tetragonal Sr$_{2}$Ag$_{2}$NiO$_{2}$Se$_{2}$ (No. 139) by MS-PBEl (remark: doubtful) => energy of formation -1.28 eV/atom